Within SCAN+rVV10, Cu2MgSiSSe3 (Cm, #8) is found to have a hole effective mass (harmonic mean over directions) of 0.518 m0.